Calculated properties

With TM, we obtain for V2AlC MAX phase (P63/mmc) a density of states N(E) averaged over approximately E$_F$ ± 0.4 eV of 0.539 states/eV per atom.

With r2SCAN+SOC, we obtain for B substituting for N (site 1 of 2) in Ti2NbMo3N6 (R3) (1 in 24) (remark: doubtful: it includes the strain energy of another functional's geometry) a substitution energy of 2.1 eV.

With DFT-HSE06, we obtain for AgAlSnSe$_4$ (Imma, No. 74) a 50th-percentile optical transition energy of 5.021 eV.

With r2SCAN+SOC, we obtain for a neutral Ag interstitial in Au3Ag2 (P4/m) (30-atom cell) a density of states N(E) averaged over approximately E$_F$ ± 0.4 eV of 0.254 states/eV per atom.

Calculations on CoNi2Zn (R-3m) with vdW-DF2 yield a net magnetic moment μ of 0.5 μB per atom.

With optB88-vdW, we obtain for the (11-20) surface of HfTiN2 (R-3m) (7.7 Å film) a density of states N(E) averaged over approximately E$_F$ ± 0.2 eV of 0.599 states/eV per atom.

Calculations on Pd substituting for Ag (site 3 of 3) in Ag3Cu3Al (R3m) (1 in 12) with r2SCAN+SOC yield a density of states N(E) averaged over approximately E$_F$ ± 0.4 eV of 0.273 states/eV per atom.

With DFT-HSE06, we obtain for Sc$_3$GeTe$_2$ (Fddd, No. 70) (remark: doubtful: it includes the strain energy of another functional's geometry) a ΔE$_f$ of -1.3 eV per atom.

With optB88-vdW, we obtain for Te substituting for S in Sc4PSe2S (P2/m) (1 in 4) a density of states N(E) averaged over approximately E$_F$ ± 0.4 eV of 0.494 states/eV per atom.

Calculations on the CoPt$_2$Ni (110) surface (Pmm2, No. 25) (4.3 Å thick film) with r2SCAN+rVV10 yield a net magnetic moment μ of 1.0 μB per atom.

Calculations on the neutral Hf vacancy (V$_{Hf}$) in HfNi$_9$Si$_2$ (P4/mmm, No. 123) (48-atom cell, μ$_i$ = μ$_i$(pure element)) with DFT-PBEsol yield a formation enthalpy of 4.2 eV.

Calculations on a neutral Ag vacancy (8-fold site) in SrAg3Al2 (Cmcm) (24-atom cell) with DFT-r2SCAN yield a density of states N(E) averaged over approximately E$_F$ ± 0.4 eV of 0.376 states/eV per atom.

With DFT-r2SCAN, we obtain for FePdNi$_2$N (P4/mmm, No. 123) a density of states N(E) averaged over approximately E$_F$ ± 0.4 eV of 0.694 states/eV per atom, a spin polarization near E$_F$ of -55.26 % and a maximum spin magnetic moment on a single atom of 3.056 μ_B.

Calculations on vanadium-site W (W$_{V}$) (4-fold site) in MgV$_4$O$_{10}$ (P$\bar{1}$, No. 2) (substituted fraction x = 1/8) with DFT-HSE06 yield a net spin magnetisation per cell of 5 μ_B and a maximum spin magnetic moment on a single atom of 1.744 μ_B.

With DFT-PBEsol, we obtain for neutral antisite Al on the Ni sublattice (Al$_{Ni}$) (site 1 of 2) in Co$_2$PtNi$_2$Al$_5$ (P4mm, No. 99) (40-atom cell, μ$_i$ = μ$_i$(pure element)) (remark: doubtful) a formation enthalpy of 2.0 eV.

Calculations on a neutral Mo interstitial in WMo3C2 (P2) (24-atom cell) with DFT-PBEsol yield a density of states N(E) averaged over approximately E$_F$ ± 0.4 eV of 0.535 states/eV per atom.

Calculations on Ta-site Mo (Mo$_{Ta}$) in 2H-TaS$_2$ (P6$_3$/mmc, No. 194) (substituted fraction x = 1/8) with rVV10 yield a density of states N(E) averaged over approximately E$_F$ ± 0.4 eV of 0.619 states/eV per atom.

With optB86b-vdW, we obtain for the (010) surface of TaW3 (Immm) (4.5 Å film) a density of states N(E) averaged over approximately E$_F$ ± 0.2 eV of 1.222 states/eV per atom.

Calculations on the CaLa$_2$Ni$_4$Ga$_2$ (010) surface (C2/m, No. 12) (4.1 Å thick film) with DFT-HSE06 (remark: doubtful: it includes the strain energy of another functional's geometry) yield a surface energy γ of 1.1 J m⁻².

Calculations on Mn substituting for Mo in Ta2WMo (Fm-3m) (1 in 8) with MS1 yield a density of states N(E) averaged over approximately E$_F$ ± 0.4 eV of 0.698 states/eV per atom.

Calculations on a neutral La interstitial in SrLaAg10 (Pmmm) (24-atom cell, from the pure elements) with PET-OMat-S (machine-learned potential) yield a formation enthalpy of 1.0 eV.

With MVS, we obtain for ordered Ta$_{0.5}$Nb$_{0.5}$C (P31m, No. 157) a density of states N(E) averaged over approximately E$_F$ ± 0.4 eV of 0.443 states/eV per atom.

With r2SCAN0, we obtain for Ta substituting for Cu in 2H-CuAlO2 (P63/mmc) (25% Ta) a theoretical E$_{gap}$ (HOMO-LUMO) of 0.000 eV, a net spin magnetisation per cell of 0.056 μ_B and a maximum spin magnetic moment on a single atom of 0.035 μ_B.

With r2SCAN+D3(BJ), we obtain for the neutral S vacancy (V$_{S}$) (site 2 of 3) in ordered In$_{0.125}$Ga$_{0.875}$Se$_{0.625}$S$_{0.375}$ (P3m1, No. 156) (48-atom cell, μ$_i$ = μ$_i$(pure element)) a formation enthalpy of 2.3 eV.